Q: What does r²SCAN on r²SCAN+rVV10 geometries give for reacted TiI4 (split into I3Ti (on W) and I (on W)) on W(110) (clean surface) (coverage 0.88 × 10¹⁴ cm⁻²) (remark: other products may be lower)?
A: The adsorbate-modified work function is 3.90 eV.